compound	system	functional	remark	result
clean (110) surface of tungsten	reaction [S]* + Mo(PhEt)2 → [S]Mo(PhEt)* + PhEt (Mo(PhEt)2 = bis(ethylbenzene)molybdenum) at a full inhibitor layer of butanethiol (bound by BuSH → C4H9* + S* + ½ H2; 2.7 per nm²), 1.48 nm² cell	optB88-vdW//r2SCAN+rVV10	not checked against measurements; a structure isn't fully relaxed; from a constrained structure, not a true saddle	transition-state level, with the zero of energy at the separated reactants 1.22 eV
(0001)-oriented α-quartz (SiO2) with 9.7 × 10¹⁴ geminal surface hydroxyls per cm²	etch step (*O)2SiF2 + HCl(g) + H2O(g) → (*O)SiClF2 + *OH + H2O(g) (HCl breaking the Si-O back bond, with H2O as the proton's relay), 1.44 nm² cell	RPBE//r2SCAN+rVV10	r2SCAN+rVV10 missed its lab check on barriers; a higher saddle may lie on the way; the saddle covers only a later part of the step	transition-state energy minus the sum of the isolated reactant energies 1.78 eV
clean (0001) surface of ruthenium	reaction HfCl4 → HfCl3* + Cl* at a full inhibitor layer of hexafluoroacetylacetone (enol) (bound by Hhfac → C5HO2F6* + ½ H2; 2.5 per nm²), less one molecule per cell,, 1.57 nm² cell	optB88-vdW//r2SCAN+rVV10	not checked against measurements	transition-state level, with the zero of energy at the separated reactants -2.03 eV; activation barrier relative to the adsorbed state 0.37 eV; E_TS(inhibited) − E_TS(uninhibited), each at its best site 0.22 eV; reaction energy to the adsorbed products, relative to the separated reactants -2.35 eV
amorphous Si3N4 with 4.3 NH2 and 4.3 NH per nm²	reaction N-H* + RuCp2 → N-Ru(C5H5)* + CpH (RuCp2 = bis(cyclopentadienyl)ruthenium) at a full inhibitor layer of acetic acid (bound by AcOH + NH2* → C2H3O2* + NH3; 4.3 per nm²), 1.16 nm² cell	optB88-vdW//r2SCAN+rVV10	not checked against measurements; its edge-sharing tetrahedra may be unusually reactive; one patch of a glass that a learned potential made; the slab has a lower form	transition-state level, with the zero of energy at the separated reactants 2.39 eV; activation barrier relative to the adsorbed state 3.33 eV; E_TS(inhibited) − E_TS(uninhibited), each at its best site 0.92 eV; reaction energy to the adsorbed products, relative to the separated reactants 1.33 eV; overall reaction energy, separated reactants to separated products 2.60 eV